Compound & Symmetry & Case & Theory & Result \\
\hline
β-silicon nitride & - & defect pair of a substitutional O impurity at the N site and a substitutional C impurity at the Si site, C1 geometry, q = -1 & RPBE at r2SCAN's lattice & average distance between the defect C atom and 3 neighboring N atoms 1.512 Å; average distance between the defect O atom and 2 neighboring Si atoms 1.644 Å \\
h-BN & P63/mmc & C on B's site, at the measured lattice, charge +1, D3h symmetry & r2SCAN & average distance between the defect C atom and 3 neighboring N atoms 1.371 Å; total spin moment m$_{spin}$ 0 Bohr magnetons \\